DFT results

compound, system, method, remark, ⁵¹V nuclear quadrupole coupling constant (NQCC) [MHz], η
wurtzite zinc monoxide, "substitutional vanadium on the Zn site, charge +2, spin 1/2, about Cs symmetry, nucleus: V with 4 O at 1.80 to 1.82 Å, part of the defect and with the most spin", HSE06, not checked against measurements, -8.79, 0.11